First-principles data

Within HSE, the Mg–W complex (Mg_Hf–W_Hf) in ordered Hf0.5Zr0.5O2 (No. 7) (an ordered alloy, in its lowest form at each charge) (remark: it may have changed its form; not checked against measurements) is found to have a change in formation energy at +2% biaxial strain in the (001) plane (charge 0) of -116 meV.